DFT results

Cu2AuBeZn [I4mm] by r2SCAN meta-GGA => crystallographic density D$_{x}$ 10.67 g cm⁻³, energy above the convex hull of competing phases 45 meV/atom, cohesive energy per atom 3.38 eV per atom, density of states at the Fermi level 0.26 per eV per atom